Calculated properties

K5NaO2Cl2 [Amm2] | r2SCAN+rVV10, at 0 K, by one route | spontaneous polarization P_s 2.3 μC/cm2
WO₃ [P6₃, #173] | r2SCAN, at 0 K, by one route | spontaneous polarization P_s 79.4 μC/cm2
gamma-AlO(OH) [Cmc2₁, #36] | r2SCAN+D4, at 0 K, by one route | spontaneous polarization P_s 24.6 μC/cm2
AgBiSeS [Pmn2₁, #31] | r2SCAN+D4, at 0 K, by one route | spontaneous polarization P_s 38.1 μC/cm2